Calculated properties

- anatase TiO2 (I41/amd), Ge on Ti's site, charge +1, spin 1/2, about Cs symmetry, nucleus: Ti with 6 O at 1.87 to 2.30 Å, 2.3 Å from the atom with the most spin: HSE06 ⁴⁷Ti principal hyperfine coupling constant (smallest in magnitude) 1.50 MHz, intermediate-magnitude principal value of the ⁴⁷Ti hyperfine tensor 1.54 MHz, ⁴⁷Ti hyperfine matrix eigenvalue with the largest absolute value 1.61 MHz, core-polarization contribution to the ⁴⁷Ti isotropic hyperfine coupling -0.45 MHz